Simulation summary

InAl2P2As [P3m1, No. 156] by PET-MAD-S 1.6+D3(BJ) (machine-learned potential) → E_form -0.6 eV/atom